First-principles data

Compound & Symmetry & Case & Method & Vacuum work function [eV] \\
\hline
Ni6Ti7(10-11) & R-3m & 8.2 Å slab & r²SCAN & 3.95 \\
Zr4N5(001) & C2/m & 13.6 Å slab & GGA-PBEsol & 3.65 \\
AuTaHf2(110) & P4/mmm & 4.7 Å slab & HSE & 4.09 \\
ZrCoNiSn & F-43m & (110) surface, 11.0 Å film & HSE & 3.94 \\
Y3PtZn3Si2 & P-62m & (10-10) surface, 11.7 Å film & r²SCAN & 2.98 \\
VScB4 & - & thin film exposing the (11-20) face, thickness ≈ 8 Å & MS1 & 4.46 \\
BiTi3(101) & I4/mcm & 11.8 Å slab & r2SCAN+D3(BJ)+SOC & 3.95 \\
PdRh5(110) & P4/mmm & 5.7 Å slab & vdW-DF & 4.82 \\